formula  symmetry  case  functional  remark  result
tetragonal ZrPd5Ga  P4/mmm  -  HSE06  -  DOS within ~0.2 eV of EF 0.144 states/eV per atom; shear modulus (VRH average) 64.54 GPa; E_VRH 171.0 GPa; single-crystal elastic constant C11 226.5 GPa; single-crystal elastic constant C12 126.3 GPa; single-crystal elastic constant C13 136.0 GPa
trigonal PdAuSb2  P-3m1  external pressure of 4 GPa  LDA  -  DOS within ~0.2 eV of EF 0.415 states/eV per atom; mean Fermi velocity ⟨vF⟩ 7.588 10⁵ m/s
orthorhombic AlW3  Immm  -  r2SCAN  -  DOS within ~0.2 eV of EF 0.612 states/eV per atom; mean Fermi velocity ⟨vF⟩ 4.257 10⁵ m/s
tetragonal ScAuIn5  P4/mmm  uniaxial strain ε = -3% along [001]  r2SCAN+D3(BJ)-ATM  -  DOS within ~0.2 eV of EF 0.419 states/eV per atom; E_strained − E_unstrained 4.813 meV atom⁻¹; σ (uniaxial, tension positive) -2.358 GPa
trigonal ZrTaSTe3  P3m1  ε_biax = -1.5% in the (0001) plane  optB88-vdW  -  DOS within ~0.2 eV of EF 0.674 states/eV per atom; mean biaxial stress (tension positive) -1.564 GPa
Lu2CS  R-3m  on the lattice of Y2CS  PBEsol  -  DOS within ~0.2 eV of EF 0.054 states/eV per atom
L12 Pt3Ag  -  uniaxial strain ε = +1.5% along [111]  PBEsol  -  DOS within ~0.2 eV of EF 0.921 states/eV per atom; mean Fermi velocity ⟨vF⟩ 4.223 10⁵ m/s; E_strained − E_unstrained 2.540 meV atom⁻¹; σ (uniaxial, tension positive) 3.588 GPa
Mg2TiNbIr2Zn2  P-4m2  -  r2SCAN+SOC  -  DOS within ~0.2 eV of EF 0.593 states/eV per atom
CoPt3Ni4  Imm2  +2% biaxial strain in the (100) plane  r2SCAN  -  DOS within ~0.2 eV of EF 0.911 states/eV per atom; spin polarization near the Fermi level -71.16 %; maximum local spin moment 2.207 μ_B; E_strained − E_unstrained 8.440 meV atom⁻¹; mean biaxial stress (tension positive) 5.107 GPa
hexagonal MgHf2B6  P6/mmm  keeping the MgNb2B6 lattice  HSE06  -  DOS within ~0.2 eV of EF 0.124 states/eV per atom
rhombohedral FePtO3  R-3  -  LDA  not the ground state  DOS within ~0.2 eV of EF 0.923 states/eV per atom; maximum local spin moment 3.418 μ_B
TaCoNi2  I4/mmm  -  PBEsol  -  DOS within ~0.2 eV of EF 1.158 states/eV per atom; mean Fermi velocity ⟨vF⟩ 1.516 10⁵ m/s; energy relative to the Amm2 phase 52.49 meV atom⁻¹